DFT results

Within PET-OMat-S (machine-learned potential), Sc4CuAuAg6 in I4mm, tetragonal is found to have a bulk modulus of 92 GPa.